{"compound": "TiSi5O12", "space_group": "P2, #3", "method": "r2SCAN+U", "formation energy [eV per atom]": -3.12}
{"compound": "ordered W0.5Mo0.5Se2", "space_group": "Pmma, #51", "method": "HSE06+D3", "formation energy [eV per atom]": -0.69}
{"compound": "Ho5Si2B8", "space_group": "P4/mbm", "method": "r²SCAN", "formation energy [eV per atom]": -0.77}
{"compound": "CaMg3S4", "space_group": "Pmn2_1, #31", "method": "HSE", "formation energy [eV per atom]": -1.69}
{"compound": "Sr3TeSe2", "space_group": "P-3m1, #164", "method": "r2SCAN+rVV10", "formation energy [eV per atom]": -2.26}
{"compound": "Pt18Te17", "space_group": "Cm, #8", "method": "r2SCAN+rVV10", "formation energy [eV per atom]": -0.31}
{"compound": "Nb2MoB6", "space_group": "P6/mmm", "method": "r²SCAN", "formation energy [eV per atom]": -0.60}
{"compound": "Na2Ba4O5", "space_group": "P-1, #2", "method": "r2SCAN+rVV10", "formation energy [eV per atom]": -2.37}
{"compound": "K4AgBiTe", "space_group": "R3m, #160", "method": "r2SCAN+rVV10", "formation energy [eV per atom]": -0.65}
{"compound": "FeAl", "space_group": "P21/m", "system": "no spin", "method": "r²SCAN", "formation energy [eV per atom]": 0.02, "expt.": "FeAl (B2, Pm-3m): formation enthalpy = -50 kJ/mol"}
{"compound": "Ta4CN3", "space_group": "P-6m2, #187", "method": "r²SCAN", "formation energy [eV per atom]": -1.09}
{"compound": "Gd15MoO24", "space_group": "R-3", "method": "HSE", "formation energy [eV per atom]": -3.43}